DFT results

r²SCAN+rVV10 predicts that the reaction O-H* + HfCl4 → O-HfCl3* + HCl at a full inhibitor layer of FC6H4NH2 (bound by FC6H4NH2 + OH* → C6H5NF* + H2O; 3.3 per nm²) on amorphous HfO2 with 6.7 OH per nm² (1.19 nm² cell) (remark: not checked against measurements; one patch of a glass that a learned potential made) has an overall reaction energy, separated reactants to separated products of -0.45 eV.

optB88-vdW//r²SCAN+rVV10 gives the reaction O-[C6H11]* + Hf(NMe2)4 → O-Hf(NMe2)3* + [C6H11]NMe2 (Hf(NMe2)4 = tetrakis(dimethylamido)hafnium) at a full inhibitor layer of 3-hexyne (bound by hexyne + H* → C6H11*; 2.7 per nm²), less one molecule per cell, on OH-terminated a-MoO3 (4.1 OH/nm²) as a model for molybdenum native oxide (1.46 nm² surface unit cell) (remark: not checked against measurements; one patch of a glass that a learned potential made) a reaction energy from the separated reactants to the adsorbed products of -1.91 eV and an overall reaction energy, separated reactants to separated products of -1.22 eV.

rev-vdW-DF2//r²SCAN+rVV10 gives the reaction [Cl]* + Hf(NMe2)4 → NMe2* + [Cl]Hf(NMe2)3 (Hf(NMe2)4 = tetrakis(dimethylamido)hafnium) at a full inhibitor layer of dichlorodimethylsilane (bound by SiMe2Cl2 → SiC2H6* + 2 Cl*; 2.0 per nm²) on bare (110) face of tungsten (1.48 nm² surface unit cell) (remark: not checked against measurements) a reaction energy from the separated reactants to the adsorbed products of -0.59 eV and an overall reaction energy, separated reactants to separated products of -0.17 eV.

r²SCAN+rVV10 gives the reaction C2H2N3* + H2O → triazole + OH* at a full inhibitor layer of 1,2,4-triazole (bound by triazole + NH2* → C2H2N3* + NH3; 3.4 per nm²) on a-Si3N4 with an areal density of 4.3 per nm² for NH2 and 4.3 per nm² for NH (1.16 nm² surface unit cell) (remark: this method missed its lab check on layers' densities and losses; its edge-sharing tetrahedra may be unusually reactive; one patch of a glass that a learned potential made; the slab has a lower form) a reaction energy from the separated reactants to the adsorbed products of -1.30 eV, an overall reaction energy, separated reactants to separated products of -0.28 eV and an energy required to desorb the gaseous product of 1.02 eV.

r²SCAN+rVV10 gives the reaction MoCl5 → MoCl4* + Cl* at a full inhibitor layer of ethanethiol (bound by EtSH → C2H5S* + ½ H2; 5.0 per nm²), less one molecule per cell, on clean (100)-oriented TiN surface (1.78 nm² surface unit cell) (remark: not checked against measurements) a reaction energy from the separated reactants to the adsorbed products of -3.46 eV.

rev-vdW-DF2//r²SCAN+rVV10 gives the reaction Ru(PhEt)(Et-chd) → Ru(Et-chd)* + PhEt* (Ru(PhEt)(Et-chd) = (1-ethyl-1,4-cyclohexadiene)(ethylbenzene)ruthenium) on bare Cu(111) (1.48 nm² cell) (remark: not checked against measurements) a reaction energy from the separated reactants to the adsorbed products of -1.15 eV.

r²SCAN+rVV10 predicts that the reaction [C4H10O3Si]H* + Hf(NMe2)4 → [C4H10O3Si]Hf(NMe2)3* + HNMe2 (Hf(NMe2)4 = tetrakis(dimethylamido)hafnium) at a full inhibitor layer of butyltrihydroxysilane (bound by Si(nBu)(OH)3 → SiC4H11O3* + ½ H2; 5.1 per nm²), less one molecule per cell, on bare (0001) face of ruthenium (1.57 nm² surface unit cell) (remark: not checked against measurements; a product has no bond to the surface, and might desorb; the reference layer relaxed to a lower form) has a reaction energy from the separated reactants to the adsorbed products of -0.57 eV and an overall reaction energy, separated reactants to separated products of -0.18 eV.

optB88-vdW//r²SCAN+rVV10 predicts that the reaction ZnEt2 → C4H9Zn* + H* (by C-H scission; ZnEt2 = diethylzinc) at a full inhibitor layer of butanethiol (bound by BuSH → C4H9S* + ½ H2; 5.9 per nm²) on bare (110) face of molybdenum (1.54 nm² surface unit cell) (remark: not checked against measurements; other bonds change too; the inhibitors move aside, over an unknown barrier) has a reaction energy from the separated reactants to the adsorbed products of 0.58 eV.

HSE06-D3(BJ)//r²SCAN+rVV10 predicts that the reaction Mo(PhEt)2 → Mo(PhEt)* + PhEt (with further changes of bonds; Mo(PhEt)2 = bis(ethylbenzene)molybdenum) on dehydrated surface of amorphous SiO2 bearing strained, exposed Si centers and 1.4 free OH groups per square nanometer (1.45 nm² surface unit cell) (remark: not checked against measurements; one patch of a glass that a learned potential made; other bonds change too; the slab has a lower form) has a reaction energy from the separated reactants to the adsorbed products of -0.89 eV, an overall reaction energy, separated reactants to separated products of -0.10 eV and an energy required to desorb the gaseous product of 0.79 eV.

r²SCAN+rVV10 gives the reaction RuO4 → RuO3* + O* (opening one of the surface's Si-Si bonds, with one of its O inserted into a bond of the surface) on Si(100) (2×1) reconstructed surface with every dimer atom capped by one Cl (1.18 nm² surface unit cell) (remark: not checked against measurements; a structure isn't fully relaxed; the product isn't quite the equation's) a reaction energy from the separated reactants to the adsorbed products of -4.23 eV.

optB88-vdW//r²SCAN+rVV10 predicts that the reaction Ru(tmm)(CO)3 → C7H5O3Ru* + H* (by C-H scission, and then H2O leaves to the gas; Ru(tmm)(CO)3 = tricarbonyl(trimethylenemethane)ruthenium) at a full inhibitor layer of ethanol (bound by EtOH + OH* → C2H5O* + H2O; 5.7 per nm²), less one molecule per cell, on wurtzite-type CoO(0001) surface with a bridging OH coverage of 5.7 nm⁻² (model of the native oxide of Co) (1.40 nm² surface unit cell) (remark: not checked against measurements; other bonds change too; the inhibitors move aside, over an unknown barrier; this method nearly closes the oxide's gap) has a reaction energy from the separated reactants to the adsorbed products of 0.82 eV and an overall reaction energy, separated reactants to separated products of 2.12 eV.

HSE06-D3(BJ)//r²SCAN+rVV10 gives the reaction Si-H* + Hf(NMe2)4 → Si-NMe2* + HfH(NMe2)3 (Hf(NMe2)4 = tetrakis(dimethylamido)hafnium) on Si0.5Ge0.5(100)-(2×1), with one H on each dimer atom (1.22 nm² cell) (remark: not checked against measurements; one random arrangement of the alloy) a reaction energy from the separated reactants to the adsorbed products of -0.27 eV and an energy required to desorb the gaseous product of 0.59 eV.